Mo replacing Ni at the coincidence interface of NiAl(110) with O-terminated α-quartz SiO2(0001), Ni replaced by a solute atom 3.5 Å from the interface, coverage one solute per 1.74 nm², 15 and 8 surface cells matched, relative rotation 30°, SiO2 strained 2.9% and 0.8% by r²SCAN (remark: not checked against measurements; an idealized interface, with no sites tried inside the SiO2; the partner has distorted) -> segregation energy relative to a substitutional site in bulk NiAl (negative = favorable segregation) -0.61 eV